Simulation summary

Within DFT-r2SCAN, the (101) surface of ZrAl3 [I4/mmm] (D023 structure, 15.6 Å slab, relaxed in the 1×1 cell, cut between atomic planes 0.49 Å apart, with Al outermost on both sides, on one of the slab's two faces, for the outermost Al atom) is found to have a shortest Al-Al distance (the lower of its 2 distinct values) of 2.567 Å and a shortest Al-Al distance (the higher of its 2 distinct values) of 2.81 Å.